Calculations on SiH₃Cl on clean monoclinic HfO₂(1̄11) (coverage 0.76 × 10¹⁴ cm⁻², molecular state) with r2SCAN+rVV10 (remark: partly dissociated, with a bond stretched by over 18%; at best metastable, as a reacted form is lower in r2SCAN+rVV10) yield a deformation energy of the surface of 2.04 eV, a deformation energy of the adsorbate of 3.30 eV, an interaction energy of the deformed adsorbate and surface of -7.09 eV, a nonlocal dispersion term of the adsorption energy of -0.38 eV, a zero-point energy change on adsorption of 0.11 eV and a highest harmonic wavenumber of the adsorbate of 2197 cm-1.
Calculations on SiH₃(NiPr₂) adsorbed on GaN(0001) with OH on 3/4 of the top Ga atoms and H₂O on the remaining 1/4 (coverage 0.95 × 10¹⁴ cm⁻², molecular state) with r2SCAN+rVV10 (remark: the slab has an unscreened polarization field; the surface is metastable, as it has a lower form) yield a deformation energy of the surface of 0.02 eV, a deformation energy of the adsorbate of 0.02 eV, an interaction energy of the deformed adsorbate and surface of -0.61 eV and a nonlocal dispersion term of the adsorption energy of -0.40 eV.
Calculations on BCl₃ adsorbed at the bare (11̄02) face of α-Al₂O₃ (coverage 0.82 × 10¹⁴ cm⁻², molecular state) with r2SCAN+rVV10 yield a deformation energy of the surface of 0.96 eV, a deformation energy of the adsorbate of 2.04 eV, an interaction energy of the deformed adsorbate and surface of -5.74 eV, a nonlocal dispersion term of the adsorption energy of -0.42 eV, a zero-point energy change on adsorption of 0.04 eV and a highest harmonic wavenumber of the adsorbate of 1047 cm-1.
With r2SCAN+rVV10, we obtain for Ni(111) with adsorbed CF₄ and no other surface species or termination layer (coverage 1.20 × 10¹⁴ cm⁻², molecular state) a deformation energy of the surface of 0.00 eV, a deformation energy of the adsorbate of 0.00 eV, an interaction energy of the deformed adsorbate and surface of -0.23 eV, a nonlocal dispersion term of the adsorption energy of -0.18 eV, a zero-point energy change on adsorption of 0.01 eV and a highest harmonic wavenumber of the adsorbate of 1245 cm-1.